Simulation summary

* orthorhombic CoFeB<sub>2</sub> (space group Amm2, no. 38): LDA D(E) averaged from about 0.4 eV below to about 0.4 eV above E<sub>F</sub> 0.836 states/eV per atom, spin polarization P close to the Fermi level -11.60 %, maximum atom-resolved spin moment 0.613 Bohr magnetons